Simulation summary

1. monoclinic HfO2 (P21/c), C on O's site next to Si on Hf's site, charge +3, spin 1/2, on the O site with 3 Hf at a mean 2.08 Å, about C1 symmetry, nucleus: O with 1 C at 1.38 Å and 2 Hf at 2.12 to 2.19 Å, 1.38 Å from the atom with the most spin: DD-PBE0 on HSE06 geometries ¹⁷O isotropic hyperfine coupling constant -14.6 MHz, ¹⁷O anisotropic hfi parameter (A∥ − a)/2 -13.7 MHz, ¹⁷O NQCC -7.62 MHz, spin-up minus spin-down electron count in the atom's Voronoi cell 0.082 electrons
2. anatase TiO$_2$ (I4$_1$/amd, No. 141), Fe$_{\mathrm{Ti}}$ center, charge 0, spin 2, about D2d symmetry, nucleus: O with 1 Fe at 1.83 Å and 2 Ti at 2.01 Å, 1.83 Å from the atom with the most spin, mean of 2 alike: PBEsol on HSE06 geometries ¹⁷O isotropic hyperfine coupling constant -3.51 MHz, ¹⁷O anisotropic hfi parameter (A∥ − a)/2 4.16 MHz, ¹⁷O NQCC -3.08 MHz, spin-up minus spin-down electron count in the atom's Voronoi cell 0.099 electrons
3. wurtzite ZnO, V$_{\mathrm{O}}$-V$_{\mathrm{O}}$ complex, charge +1, spin 1/2, about C1 symmetry, nucleus: O with 4 Zn at 1.95 to 1.99 Å, 1.95 Å from the atom with the most spin: PBEsol on HSE06 geometries (remark: this charge is never the stable one) ¹⁷O isotropic hyperfine coupling constant -14.0 MHz, ¹⁷O anisotropic hfi parameter (A∥ − a)/2 -3.60 MHz, ¹⁷O NQCC -0.82 MHz, spin-up minus spin-down electron count in the atom's Voronoi cell 0.024 electrons
4. monoclinic ZrO2 (P21/c), vacancy of O next to a vacancy of Zr, charge -1, spin 1/2, on the O site with 3 Zr at a mean 2.09 Å, about C1 symmetry, nucleus: O with 4 Zr at 2.16 to 2.29 Å, 2.76 Å from the atom with the most spin: DD-PBE0 on HSE06 geometries (remark: this charge is never the stable one) ¹⁷O isotropic hyperfine coupling constant -5.66 MHz, ¹⁷O anisotropic hfi parameter (A∥ − a)/2 -3.68 MHz, ¹⁷O NQCC -0.81 MHz, spin-up minus spin-down electron count in the atom's Voronoi cell 0.019 electrons
5. alpha-quartz SiO$_2$ (P3$_2$21, No. 154), Zr$_{\mathrm{Si}}$ center, charge -1, spin 1/2, about C2 symmetry, nucleus: O with 2 Si at 1.60 to 1.63 Å, 3.56 Å from the atom with the most spin, mean of 2 alike: PBEsol on HSE06 geometries (remark: a lower, rearranged state exists) ¹⁷O isotropic hyperfine coupling constant -27.2 MHz, ¹⁷O anisotropic hfi parameter (A∥ − a)/2 -0.64 MHz, ¹⁷O NQCC -5.21 MHz, spin-up minus spin-down electron count in the atom's Voronoi cell 0.029 electrons
6. α-Al2O3 (R-3c), interstitial O, charge +2, spin 1, about C1 symmetry, nucleus: O with 4 Al at 1.87 to 2.02 Å, 2.19 Å from the atom with the most spin: PBEsol on HSE06 geometries (remark: a lower, rearranged state exists; the ground state is unsure) ¹⁷O isotropic hyperfine coupling constant -9.38 MHz, ¹⁷O anisotropic hfi parameter (A∥ − a)/2 -16.2 MHz, ¹⁷O NQCC -1.13 MHz, spin-up minus spin-down electron count in the atom's Voronoi cell 0.194 electrons
7. bixbyite In$_2$O$_3$, F$_{\mathrm{i}}$-H$_{\mathrm{i}}$ complex, charge +1, spin 1/2, about C1 symmetry, nucleus: O with 4 In at 2.22 to 2.27 Å and 1 O at 2.45 Å, with the most spin: PBEsol on HSE06 geometries (remark: the defect's images may have set the spin's place) ¹⁷O isotropic hyperfine coupling constant -14.9 MHz, ¹⁷O anisotropic hfi parameter (A∥ − a)/2 -49.0 MHz, ¹⁷O NQCC -5.52 MHz, spin-up minus spin-down electron count in the atom's Voronoi cell 0.315 electrons
8. rutile GeO$_2$ (P4$_2$/mnm, No. 136), V$_{\mathrm{Ge}}$ center, charge -3, spin 1/2, about C1 symmetry, nucleus: O with 3 Ge at 1.87 to 1.91 Å, 2.65 Å from the atom with the most spin: r2SCAN on HSE06 geometries (remark: in a test radical the isotropic part was over 25% off the all-electron value) ¹⁷O isotropic hyperfine coupling constant -3.74 MHz, ¹⁷O anisotropic hfi parameter (A∥ − a)/2 -4.75 MHz
9. ordered Hf$_{0.5}$Zr$_{0.5}$O$_2$ (Pc, No. 7), Ge$_{\mathrm{Hf}}$ center, polar orthorhombic phase, Hf and Zr in alternate (001) planes, charge -1, spin 1/2, about C1 symmetry, nucleus: O with 1 Ge at 1.86 Å, 1 Hf at 2.14 Å and 1 Zr at 2.20 Å, 1.86 Å from the atom with the most spin: DD-PBE0 on HSE06 geometries (remark: this charge is never the stable one) ¹⁷O isotropic hyperfine coupling constant -71.7 MHz, ¹⁷O anisotropic hfi parameter (A∥ − a)/2 -16.8 MHz, ¹⁷O NQCC -4.38 MHz, spin-up minus spin-down electron count in the atom's Voronoi cell 0.100 electrons
10. ZnGaInO$_4$ (P2/m, No. 10), Sn$_{\mathrm{In}}$-Zn$_{\mathrm{Ga}}$ complex, Ga and Zn ordered in rows, charge +1, spin 1/2, on the In site with 6 O at a mean 2.19 Å, about Cs symmetry, nucleus: O with 3 Zn at 1.97 to 1.98 Å and 1 Ga at 2.00 Å, 2.61 Å from the atom with the most spin: HSE06 ¹⁷O isotropic hyperfine coupling constant -11.3 MHz, ¹⁷O anisotropic hfi parameter (A∥ − a)/2 -14.3 MHz, ¹⁷O NQCC -1.99 MHz, EFG asymmetry (V$_{xx}$ − V$_{yy}$)/V$_{zz}$ 0.46, spin-up minus spin-down electron count in the atom's Voronoi cell 0.081 electrons, s-projected spin magnetization within the atom's PAW sphere 0.002 electrons
11. monoclinic Ga$_2$O$_3$, Mg$_{\mathrm{Ga}}$-H$_{\mathrm{i}}$ complex, charge +1, spin 1/2, on the Ga site with 6 O at a mean 2.00 Å, about C1 symmetry, nucleus: O with 3 Ga at 1.85 to 1.93 Å, 2.77 Å from the atom with the most spin: r2SCAN on HSE06 geometries (remark: in a test radical the isotropic part was over 25% off the all-electron value) ¹⁷O isotropic hyperfine coupling constant -5.83 MHz, ¹⁷O anisotropic hfi parameter (A∥ − a)/2 -7.97 MHz
12. zircon-type HfSiO$_4$, N$_{\mathrm{O}}$-H$_{\mathrm{i}}$ complex, charge +1, spin 1/2, about C1 symmetry, nucleus: O with 1 Si at 1.63 Å and 2 Hf at 2.14 to 2.30 Å, 2.5 Å from the atom with the most spin: HSE06 (remark: this charge is never the stable one) ¹⁷O isotropic hyperfine coupling constant -21.4 MHz, ¹⁷O anisotropic hfi parameter (A∥ − a)/2 -15.0 MHz, ¹⁷O NQCC -2.34 MHz, EFG asymmetry (V$_{xx}$ − V$_{yy}$)/V$_{zz}$ 0.78, spin-up minus spin-down electron count in the atom's Voronoi cell 0.085 electrons, s-projected spin magnetization within the atom's PAW sphere 0.003 electrons